DFT results

compound; space group; system; method; remark; highest zone-center phonon frequency [cm⁻¹]
B2 MgTl; Pm-3m; -; PET-OMAD-S (machine-learned potential); without LO-TO splitting; 151
rhombohedral Ga₂In₅As₂Sb₅; No. 160; -; PBEsol; without LO-TO splitting; 235
monoclinic Nb₆Pt₃CuNi₂; No. 12; at 5 GPa; PBEsol; without LO-TO splitting; 280
orthorhombic Ag₂HgGeSe₂Te₂; No. 42; +3% uniaxial strain along [100], other dimensions held; SG4; without LO-TO splitting; 230